Calculations on the (001) surface of CoPd2 (space group Immm) (8.1 Å film) with PBEsol+DMFT yield a largest screened d-shell local moment in the paramagnetic phase of 1.891 μ_B and a maximum short-time (τ = 0) d-shell moment of 2.000 μ_B.

With GGA-PBEsol, we obtain for a (110) slab of Ta₂WCu (~9 Å thick, outermost Cu replaced by Pt) an average nearest-neighbor distance of 2.675 Å, a distance between the outermost atomic planes of 6.835 Å and a nearest-neighbor distance between a substituted site and the rest of the film of 2.665 Å.

Calculations on the TaMn(110) surface (space group Pm3̄m) (d_slab = 8.6 Å) with optB88-vdW yield a total magnetic moment per atom of 0.33 μB per atom.

With r²SCAN+rVV10, we obtain for selenium at the antimony position (Se_Sb) in Cs₂SnSb₂ (space group C2/c) (1 out of 12) (remark: doubtful: it includes the strain energy of another functional's geometry) an energy of substitution of -0.76 eV.

Calculations on Y₆Sc₆ON₁₁ (space group C2) (mid pair) with r²SCAN (remark: doubtful: the reference from which the result counts may be unsound) yield an E_int of the pair (< 0 for attraction) of 0.315 eV.

Calculations on the neutral hydrogen interstitial (Hᵢ) in Ca₆ZrSe₈ (space group Fm3̄m) (30-atom supercell, referenced to the pure elements) with LDA (remark: doubtful: it includes the strain energy of another functional's geometry) yield an energy of formation of 1.28 eV.

With GGA-PBEsol, we obtain for Ge₂Si₂C (space group Imm2) a theoretical bandgap of 0.00 eV.

Calculations on Sc₂NbB₆ (space group P6/mmm) with AM05 yield an electronic DOS in a window of about ±0.4 eV centered on the Fermi energy of 0.176 states/eV per atom.

With r²SCAN, we obtain for a neutral Mn vacancy (next to 2 Al, 6 Mn and 6 V) in V5Mn6Al (space group Immm) (24-atom cell, from the pure elements) (remark: doubtful) an energy of formation of 2.42 eV.

Calculations on CaIrB (space group C2/m) with GGA-PBEsol yield a minimum optical phonon frequency ω_min at the Γ point (imaginary modes negative) of 53.22 1/cm.

Calculations on the V₂CS(112̄0) surface (space group R3̄m) (d_slab = 4.6 Å) with LDA yield a work function Φ of 4.24 eV.

Calculations on neutral arsenic on the gallium site (As_Ga) in GaAl₄P₂As₃ (space group R3m) (cell size N_atoms = 70) with LDA yield a theoretical maximum gap around the Fermi energy of 0.592 eV and a theoretical electronic gap between occupied and empty levels of 0.431 eV.